Within r2SCAN, Si: silicon with 1 C, 1 O and 2 Si added, structure 3d2fd2 is found to have an energy from the start of -0.42 eV.